DFT results

optB88-vdW//r²SCAN+rVV10 predicts that the reaction MoCl5 → MoCl4* + Cl* at a full inhibitor layer of aniline (bound by aniline → C6H6N* + ½ H2; 4.3 per nm²) on pristine NiAl(110) (lateral cell area: 0.92 nm²) (remark: not checked against measurements; the inhibitors move aside, over an unknown barrier) has an energy of the adsorbed products relative to the separated reactants of -0.61 eV.